Simulation summary

## Zn2In2O5 (space group R3m, No. 160)
r2SCAN results
mean electron effective mass: 0.19 m_e

## La6P2Se3S (space group C2)
r2SCAN results
density of states within about 0.4 eV of the Fermi level: 0.462 states/eV per atom
highest zone-centre vibration of the computed cell: 268.4 cm⁻¹
energy of mixing from La3PSe2 and La3PS2 in the Immm structure: 2.858 meV/atom